Calculated properties

Crystal	Symmetry	System	Method	Remark	Result
Ni₂Al₃	P3̄m1	Bi in solid solution, Δμi ≤ 0 and vacancy E_f ≥ 0 as the only bounds on the rich limits, no limits from other compounds	PBEsol on r2SCAN geometries	the same calculation in r2SCAN missed its lab check; this route is in doubt	equilibrium activation energy of diffusion by Ni vacancies, from its most stable site (Ni-rich) 6.87 eV; equilibrium activation energy of diffusion by Al vacancies, from its most stable site (Ni-rich) 2.57 eV; equilibrium activation energy of diffusion by Ni vacancies, from its most stable site (Al-rich) 2.73 eV; equilibrium activation energy of diffusion by Al vacancies, from its most stable site (Al-rich) 3.60 eV
LaF₃ in its bulk form	P-3c1	etch reaction LaF3(s) + 3 iPrOH(g) → La(OiPr)3(g) + 3 HF(g)	RPBE//r2SCAN+rVV10	only r2SCAN+rVV10 has a lab check's verdict	overall reaction energy per atom removed 4.52 eV
single H adatom on a bare wurtzite ZnO (101̄0) slab	-	-	r2SCAN+rVV10	not checked against measurements; may depend on the cell and k-mesh	adsorption energy from the free atom (negative if bound) -2.351 eV
sinoite (Si₂N₂O)	-	C-on-N substitution next to a C-on-N substitution, charge -1, spin 1/2, about C1 symmetry, nucleus: Si with 1 O at 1.64 Å, 1 N at 1.75 Å and 2 C at 1.75 to 1.80 Å, 1.8 Å from the atom with the most spin	r2SCAN on HSE06 geometries	-	net spin on the atom (in its Voronoi cell) -0.007 electrons
the reactant complex of the gas-phase protolysis Ni(dmap)2 + N2H4 → Ni(NH2NH)(dmap) + Hdmap	-	singlet; Hdmap: 1-dimethylamino-2-propanol, dmap: 1-dimethylamino-2-propoxide	ωB97M-V//ωB97X-D3(BJ)	not checked against measurements	enthalpy at 298 K relative to the separated reactants -32.8 kJ/mol
(111) surface of germanium with every outermost atom terminated by a single hydrogen atom	-	etch step (*Ge)GeHCl2 → *GeH + GeCl2(g) (GeCl2 leaving), 1.25 nm² slab model	HSE06-D3(BJ)//r2SCAN+rVV10 with a ωB97M-V cluster correction	r2SCAN+rVV10 missed its lab check on desorption	reaction energy (to the separated products) 1.11 eV
thermal atomic layer deposition of MoSi₂ from Mo(PF₃)₆ followed by SiH₃CH₃ on the Mo/Si-terminated (110) surface of tetragonal MoSi₂	-	doses: 10 Pa for 2 s then 100 Pa for 10 s, with 5 s purges	a mean-field microkinetic model on r2SCAN+rVV10//rev-vdW-DF2 (worse than guessing on published processes)	this model missed its lab check; saturation is unsure, as dense layers rebuild the surface; no growth of MoSi2, with solid C favoured; that may be false, as this functional puts deposition too far uphill	net Mo growth per cycle (400 °C) 0.00 atoms/nm²; net Si growth per cycle (400 °C) 0.00 atoms/nm²
atomic Pt on a single HfS₂ sheet (1T polytype, isolated adatom)	-	-	HSE06//r2SCAN+rVV10	the same calculation in r2SCAN+rVV10 missed its lab check on barriers	hopping diffusion barrier in the easiest direction 0.641 eV
CuZn	Pm3̄m	(100) cleavage, interlayer spacing 1.46 Å at the cut, Zn termination on one face and Cu on the other	DFT (r2SCAN)	-	traction (at a rigid opening of 0.15 Å) 8.79 GPa; traction (at a rigid opening of 0.3 Å) 14.6 GPa; traction (at a rigid opening of 0.45 Å) 17.4 GPa; traction (at a rigid opening of 0.6 Å) 18.7 GPa; traction (at a rigid opening of 0.7 Å) 18.7 GPa; traction (at a rigid opening of 0.8 Å) 18.7 GPa
A-type La₂O₃	-	F-on-O substitution next to a Ge-on-La substitution, charge -1, spin 1/2, on the O site with 4 La at a mean 2.39 Å, about C1 symmetry, nucleus: Ge with 2 O at 1.93 to 1.99 Å and 1 La at 3.24 Å, part of the defect and with the most spin	hybrid DFT (HSE06)	this charge is never the stable one; the isotropic part lacks core polarization	isotropic ⁷³Ge hyperfine coupling a 44.0 MHz; axial ⁷³Ge hyperfine coupling b (A∥ = a + 2b) -26.5 MHz
bare θ-TaN(0001), ending in Ta	-	C atom (in C2H5; bonded to 3 H and C, and to Ta of the surface) of reacted EtSH (split into C2H5 (on Ta), S (on Ta) and H (on Ta)), surface concentration Γ = 1.12 nm⁻²	RPBE ΔSCF on r2SCAN+rVV10 geometries	its lab check passed, but had no case like this; the surface is metastable, as it has a lower form; other products may be lower	core-level C 1s binding energy (from the Fermi level, calibrated to one measured line) 284.80 eV
(0001)-oriented wurtzite Al₀.₆₇Sc₀.₃₃N between shorted (110)-oriented molybdenum electrodes	-	8 cation planes thick, ordered alloy with zigzag chains of the rarer cation, at -2% biaxial strain, bcc Mo strained to fit the film, abrupt single-domain model	RPBE on r2SCAN+rVV10 geometries	the same calculation in r2SCAN+rVV10 missed its lab check; the electrode is strained by up to 6.3%; includes any change in the interface's bonding	change in the electron barrier on polarization switching (pointing away from the electrode minus toward it) -0.61 eV
the reaction Al(Me-amd)Cl2* → Al(Me-amd)Cl* + Cl* on Al/Cu-terminated θ-CuAl2(101)	-	Me-amd: N,N'-dimethylacetamidinate	rev-vdW-DF2	this method missed its lab check; an earlier saddle may be higher; no saddle was found on the path	energy of the proposed path's top above the adsorbed reactant 0.08 eV; energy of the proposed path's top relative to the gas-phase reactant -1.45 eV
amorphous In-Ga-Zn-O (In:Ga:Zn = 5:1:3)	-	O atom (neighbours In at 2.10 Å (which has 5 O), In at 2.13 Å (6 O), In at 2.17 Å (6 O), In at 2.55 Å (6 O)), pristine, quenched model 5, 1 eV broadening, energies calibrated against the measured ZnO peak	LAK with a full core hole on r2SCAN geometries	not checked against measurements; a learned potential made the glass	peak cross-section of the O K-edge absorption (1st of 2 peaks) 0.99 Mb; peak cross-section of the O K-edge absorption (2nd of 2 peaks) 0.83 Mb
V_Al near the Al₀.₅Ga₀.₅N/GaN(0001) interface, with the Al₀.₅Ga₀.₅N pseudomorphic	-	3.5 Å from interface 2 into the Al₀.₅Ga₀.₅N facing the N-polar (0001̄) face of GaN, bonded to 4 N	hybrid DFT (HSE06)	one site in one model; this method missed its lab check	isotropic N-14 hyperfine coupling of the atom with the most spin (charge state 0) 11.4 MHz
Ir	Fm3̄m	(111) cleavage through a layer of substitutional Hf on Ir sites, Hf areal density 3.91 nm⁻², i.e. 1 per 4 in-plane primitive cells, uncharged cell, interlayer spacing 2.22 Å at the cut	DFT (r2SCAN)	-	rigid separation energy (at a rigid opening of 0.25 Å) 0.528 J/m²; rigid separation energy (at a rigid opening of 0.45 Å) 1.309 J/m²; rigid separation energy (at a rigid opening of 0.65 Å) 2.114 J/m²; rigid separation energy (at a rigid opening of 0.9 Å) 2.987 J/m²; rigid separation energy (at a rigid opening of 1.4 Å) 4.157 J/m²; rigid separation energy (at a rigid opening of 2.2 Å) 4.921 J/m²
isolated Co adatom at the A-type step (square microfacet) of Zn(0001)	-	-	RPBE	the same calculation in r2SCAN+rVV10 missed its lab check on metal adatoms; the adatom is metastable, as it's lower once it enters or rearranges the surface	adsorption energy at the step's foot, from the free atom (negative if bound) -2.949 eV
O/Pd(100) (single adatom)	-	-	transition-state theory on PBEsol	the same calculation in r2SCAN+rVV10 missed its lab check on barriers	rate per path of hopping in the easiest direction (25 °C) 4.1e+07 s⁻¹; rate per path of hopping in the easiest direction (100 °C) 3.8e+08 s⁻¹; rate per path of hopping in the easiest direction (250 °C) 4.6e+09 s⁻¹; rate per path of hopping in the easiest direction (400 °C) 1.8e+10 s⁻¹
the aqueous oxidation of the Ge-Ge bond of GeH3-GeH3 (a cluster model of germanium) by peracetic acid	-	3 further explicit waters, etchant at 1 mol/L, one-step oxidation	ωB97M-V/SMD//B3LYP-D4	this method missed its lab check; the change with temperature is unreliable; B3LYP-D4 and ωB97M-V disagree, so the saddle may be misplaced; probably too high, as this functional overestimates saddles with a long O-O bond; ωB97M-V's barriers for Ge and SiGe are far above those from measured etch rates	log10 of the Eyring rate per bond in s⁻¹ (80 °C, 1 mol/L of etchant) -11.1
amorphous HfF4	-	ligand transfer F* + BBr3 → Br* + BFBr2, which hands Br to a top Hf atom (originally bonded to 6 F), 1.39 nm² cell	r2SCAN+rVV10	not checked against measurements; one site of one small amorphous model	adsorption energy before reaction (negative if bound) -0.72 eV; reaction energy (from the separated reactants to the separated products) -0.47 eV; reaction energy (from the separated reactants to the adsorbed products, before desorption) -0.77 eV; desorption energy of the gaseous product 0.30 eV
bare β-Ga2O3(010)	-	surface O atom (bonded to H and 2 Ga; level with the adsorbate-free surface's top heavy atom) beside reacted HBr (split into Br (on Ga) and H (on O)), coverage 0.73 per nm²	HSE06 ΔSCF on r2SCAN+rVV10 geometries	its lab check passed, but had no case like this; the surface is metastable, as it has a lower form; other products may be lower	core-level O 1s binding energy (from the vacuum level of the adsorbate-free surface, calibrated to one measured line) 538.61 eV; core-level O 1s binding-energy shift (relative to the substrate's own line) 2.32 eV
amorphous ternary oxide containing gallium and zinc in a mole ratio of 5 to 1	-	Ga atom (neighbours O at 1.85, 1.92, 1.92, 1.94 and 2.02 Å; nearest metal Ga at 2.88 Å; 4.95 Å from the defect) at an O vacancy with one H 2.3 Å away (charge 0; as H on metal; the missing O was bonded to 3 Ga; the metals nearest to the vacant site are Ga at 1.8 Å, Ga at 2.0 Å, Ga at 2.2 Å, Ga at 3.1 Å and Zn at 3.4 Å)	HSE06 on r2SCAN geometries	a learned potential made the glass; this form is never the stable one in HSE06	net s spin on the atom (in its PAW sphere) 0.003 electrons; net p spin on the atom (in its PAW sphere) 0.002 electrons; net d spin on the atom (in its PAW sphere) 0.001 electrons
Si	Fd3̄m	Ir substituting for Si at an undissociated screw dislocation, Burgers vector 1/2⟨110⟩, line along ⟨110⟩, core structure: glide set, reconstructed with a double period, one defect per 15.4 Å of line	HSE06 on r2SCAN geometries	the same calculation in r2SCAN missed its lab check	binding energy to the dislocation (positive if they attract, Fermi level at mid-gap, charge -1 at the core and +1 in the bulk) 0.98 eV; binding energy to the dislocation (positive if they attract, charge 0) 0.71 eV; binding energy to the dislocation (positive if they attract, charge -1) 1.36 eV
Ce-doped Zn₂SnO₄ (P₄₁₂₂) with 6.25% of the Sn sites substituted (7.7×10²⁰ cm⁻³)	-	periodic charge-neutral doping, pristine r2SCAN lattice constants, SOC not included	TASK on r2SCAN geometries	not checked against measurements	calculated mean energy of the second-lowest Ce f level in the gap (above the valence band edge) 2.73 eV; calculated bottom of the second-lowest Ce f level in the gap (above the valence band edge) 2.71 eV; calculated top of the second-lowest Ce f level in the gap (above the valence band edge) 2.74 eV; filling of the second-lowest Ce f level in the gap 0.0 %; share on Ce of the second-lowest Ce f level in the gap 97 %